DFT-r2SCAN gives tetragonal PdSi2 (space group I4/mcm) (remark: doubtful: it includes the strain energy of another functional's geometry) a formation energy from the elements of -0.01 eV/atom. DFT-PBEsol gives tetragonal V2N (space group P42/mnm) a formation energy from the elements of -1.19 eV/atom. In the lab, V2N (P-31m) shows a formation enthalpy of -264.5 kJ/mol (298 K). DFT (LDA) gives trigonal WTaS2Se2 (space group P3m1) (remark: doubtful: it includes the strain energy of another functional's geometry) a formation energy from the elements of -0.97 eV/atom. DFT (LDA) gives trigonal SiGe (space group P3m1) a formation energy from the elements of 0.01 eV/atom. SevenNet-0 (machine-learned potential) gives tetragonal Sn4CdS5 (space group I-4m2) a formation energy from the elements of -0.30 eV/atom. DFT-PBE predicts that tetragonal LiScCoH5 (space group P4/nmm) has a formation energy from the elements of -0.40 eV/atom. LAK predicts that tetragonal CPb9 (space group I-4) (remark: doubtful: it includes the strain energy of another functional's geometry) has a formation energy from the elements of 0.39 eV/atom. DFT-PBEsol gives rhombohedral B5P3N2 (space group R3m) a formation energy from the elements of -0.31 eV/atom. MACE-MPA-0 (machine-learned potential) predicts that a two-dimensional (2D) nanosheet of NbWS4 has a formation energy from the elements of -0.93 eV/atom. DFT-PBEsol gives tetragonal MnPtNi6 (space group P4/mmm) a formation energy from the elements of -0.06 eV/atom. revTPSS predicts that Pb6S5Se (space group C2/m) (remark: doubtful: it includes the strain energy of another functional's geometry) has a formation energy from the elements of -0.56 eV/atom. SevenNet-l3i5 (machine-learned potential) predicts that La2S2Se (space group P-3m1) (remark: doubtful: it includes the strain energy of another functional's geometry) has a formation energy from the elements of -1.70 eV/atom. r2SCAN+D3(BJ) gives monoclinic BiSbSe3 (space group C2/m) a formation energy from the elements of -0.31 eV/atom. DFT-PBE predicts that hexagonal Ti2AlN3 (space group P63mc) has a formation energy from the elements of -1.27 eV/atom. PET-OMat-S (machine-learned potential) predicts that tetragonal IrNi2AgAl4 (space group P4/mmm) has a formation energy from the elements of -0.52 eV/atom. DFT-r2SCAN gives cubic Rb2NaScF6 (space group Fm-3m) a formation energy from the elements of -3.61 eV/atom.